Calculated properties

| Formula | Case | Functional | Bader charge of C (ground state) [e] | Bader charge of C (with the core hole, counting its charge) [e] | Adsorbate's gain of Bader electrons with the core hole (which overstates the charge transfer) |
|---|---|---|---|---|---|
| chlorinated monoclinic HfO$_{2}$(-111), with 2.3 terminal Cl and 6.9 bridging Cl per nm² | C atom (bonded to 3 H and O) of intact adsorbed MeOH, θ = 0.76 nm⁻² | r²SCAN on r²SCAN+rVV10 geometries | 0.46 | -0.60 | 0.14 |